DFT results

Q: What does HSE06-D3(BJ)//r2SCAN+rVV10 give for the reaction N-H* + Ru(EtCp)(dmpd) → N-Ru(dmpd)* + EtCpH (Ru(EtCp)(dmpd) = (2,4-dimethylpentadienyl)(ethylcyclopentadienyl)ruthenium) at a full inhibitor layer of butanal (bound by butanal → C4H8O*; 0.9 per nm²) on amorphous Si$_3$N$_4$ with 4.3×10¹⁴ cm⁻² NH$_2$ and 4.3×10¹⁴ cm⁻² NH (1.16 nm² surface unit cell) (remark: not checked against measurements; crowded by its periodic images; its edge-sharing tetrahedra may be unusually reactive; one patch of a glass that a learned potential made; the slab has a lower form)?
A: The activation barrier (from the adsorbed state) is 2.33 eV.

Q: What does RPBE//r2SCAN+rVV10 give for the etch step (*NH)2(*O)SiF + HF(g) → (*NH)(*O)SiF2···*NH2 (HF adding across the Si-N back bond; NH in place of two of the site's O neighbours) on hydroxylated α-cristobalite SiO$_2$(101) surface with a single-silanol density of 4.9 OH/nm² (surface unit cell of 1.63 nm²) (remark: r2SCAN+rVV10 missed its lab check on barriers; a lower path may exist)?
A: The activation barrier (from the adsorbed state) is 0.85 eV, the transition-state energy (relative to the separated reactants) is 0.62 eV and the reverse barrier is 0.61 eV.

Q: What does r2SCAN+rVV10 give for the reaction imidazole → N2C3H3* + H* (by N-H scission) on amorphous HfO$_2$ with 6.7×10¹⁴ OH/cm² (1.19 nm² surface unit cell) (remark: this method missed its lab check on barriers; one patch of a glass that a learned potential made)?
A: The activation barrier (from the adsorbed state) is 0.63 eV and the transition-state energy (relative to the separated reactants) is -0.89 eV.

Q: What does RPBE//r2SCAN+rVV10 give for the reaction AsH3(g) → AsH2* + H* (dissociative adsorption) at the two atoms of one dimer (bare Si and bare Si) on clean Si$_{0.25}$Ge$_{0.75}$(001)-(2×1), coherently strained to the Si lattice constant (−3.0%) (surface cell area 2.36 nm²) (remark: r2SCAN+rVV10 missed its lab check on barriers; one random arrangement of the alloy)?
A: The activation barrier (from the adsorbed state) is 0.54 eV, the transition-state energy (relative to the separated reactants) is 0.24 eV and the reverse barrier is 1.94 eV.

Task: estimate the r2SCAN on r2SCAN+rVV10 geometries result for the reaction Ti-O + HF → Ti-F + H-O of one molecule with one Ti-O bond in a-TiO$_2$ (bond with min. E$_{TS}$ among those tested) (remark: barely checked against measurements; a learned potential made the glass; probably about 0.2 eV too low, to judge by coupled cluster on molecules; the search is unsure in glasses with a metal; the molecule may have easier ways to react; the attacked bond doesn't fully break; includes the molecule's move from another atom, where it may react more easily).
Answer: activation barrier (from the molecule's lowest state beside the bond) 0.13 eV

Task: estimate the optB88-vdW//r2SCAN+rVV10 result for the reaction OctSH → C8H17S* + H* (by S-H scission; OctSH = 1-octanethiol) on clean Cu(111) (1.48 nm² surface unit cell) (remark: r2SCAN+rVV10 missed its lab check on barriers).
Answer: activation barrier (from the adsorbed state) 0.63 eV and transition-state energy (relative to the separated reactants) -0.83 eV

Task: estimate the rev-vdW-DF2//r2SCAN+rVV10 result for the reaction C6H6N* + H2 → aniline + H* at a full inhibitor layer of aniline (bound by aniline + OH* → C6H6N* + H2O; 3.6 per nm²) on wz-CoO(0001) with 5.7 bridging OH nm⁻², as a model of the native oxide on cobalt (1.40 nm² surface unit cell) (remark: r2SCAN+rVV10 missed its lab check on layers' densities and losses; includes a rearrangement of the surface; the reference surface relaxed to a lower form; the surface rearranged as it relaxed; this method nearly closes the oxide's gap).
Answer: activation barrier (from the adsorbed state) 0.57 eV

Q: What does ωB97M-V//r2SCAN+rVV10 give for the reaction O-H* + SiMe3(NMe2) → O-SiMe3* + HNMe2 (SiMe3(NMe2) = (dimethylamino)trimethylsilane) on amorphous Al$_2$O$_3$ with 7.2×10¹⁴ OH/cm² (1.11 nm² surface unit cell) (remark: r2SCAN+rVV10 missed its lab check on barriers; a higher saddle may lie on the way; one patch of a glass that a learned potential made; the saddle may be that of another motion; the slab has a lower form)?
A: The activation barrier (from the adsorbed state) is 0.87 eV and the transition-state energy (relative to the separated reactants) is -0.43 eV.

Q: What does HSE06-D3(BJ)//r2SCAN+rVV10 give for the reaction Si2H6(g) → Si2H5* + H* (dissociative adsorption) at the two atoms of one dimer (bare Si and bare Si) on (2×1) structure of the clean Si$_{0.75}$Ge$_{0.25}$(001) surface (surface cell area 2.41 nm²) (remark: r2SCAN+rVV10 missed its lab check on barriers; one random arrangement of the alloy)?
A: The activation barrier (from the adsorbed state) is 0.26 eV, the transition-state energy (relative to the separated reactants) is -0.56 eV, the reverse barrier is 2.06 eV and the overall barrier (largest rise from any state to a later one) is 0.26 eV.

Task: estimate the RPBE//r2SCAN+rVV10 result for the reaction Ru(chd)(CO)3 → Ru(CO)3* + chd* (Ru(chd)(CO)3 = tricarbonyl(1,3-cyclohexadiene)ruthenium) on clean Mo(110) (1.12 nm² surface unit cell) (remark: r2SCAN+rVV10 missed its lab check on barriers; from a constrained structure, not a true saddle).
Answer: activation barrier (from the adsorbed state) 1.37 eV and transition-state energy (relative to the separated reactants) -1.07 eV

Q: What does rev-vdW-DF2//r2SCAN+rVV10 give for the reaction Al (second layer) + Ge (top layer) → Al (top layer) + Ge (second layer) (direct exchange between the top two layers; the two bonded atoms swap places directly, with no adatom or vacancy to help) on adsorbate-free Ge-terminated Si(001) surface with 2×1 periodicity (surface cell area 2.36 nm²) (remark: not checked against measurements)?
A: The activation barrier (from an intermediate) is 0.92 eV and the reverse barrier is 1.37 eV.

Task: estimate the RPBE//r2SCAN+rVV10 result for the reaction SiCl2(g) + H* → SiHCl2* (insertion in a surface bond) at a surface Ge atom on H-covered Ge(110) (surface cell area 1.36 nm²) (remark: not checked against measurements).
Answer: activation barrier (from the adsorbed state) 0.75 eV, transition-state energy (relative to the separated reactants) 0.69 eV and reverse barrier 1.87 eV